DFT results

an extra La atom in densified amorphous SiO2, charge +3, mean over cells' lowest sites; r2SCAN (remark: the glass is a bond-switching model); QTAIM charge of La 2.28 e; net spin magnetization 0.0 μ_B
ZrSi2 (space group Cmcm), vacancy-mediated La diffusion, on Si's site, paired with a Si vacancy, axes c < a < b; r2SCAN; lanthanum Bader net charge in the minimum-energy state 0.94 e; La magnetic moment in the lowest-energy configuration 0 μ_B; defect relaxation volume in the ground state 12.6 Å^3; minimum La-Zr distance in the ground state 2.82 Å; minimum La-Si distance in the ground state 2.99 Å